| Formula | Symmetry | Case | Theory | Remark | Integrated spin magnetization in the atom's Voronoi volume [electrons] |
|---|---|---|---|---|---|
| θ-Al2O3 | C2/m | Hf on Al's site next to Si on Al's site, charge +1, spin 1/2, on the Al site with 4 O at a mean 1.77 Å and the Al site with 6 O at a mean 1.93 Å, about Cs symmetry, nucleus: Hf with 6 O at 2.03 to 2.25 Å, part of the defect and with the most spin | PBEsol on HSE06 geometries | this charge is never the stable one | 0.363 |
| zinc-blende indium monophosphide | F-43m | P<sub>In</sub>-P<sub>In</sub> associate, charge +1, spin 1/2, about C1 symmetry, nucleus: In with 4 P at 2.54 to 2.61 Å, 6.35 Å from the atom with the most spin | PBEsol on HSE06 geometries | this charge is never the stable one | 0.016 |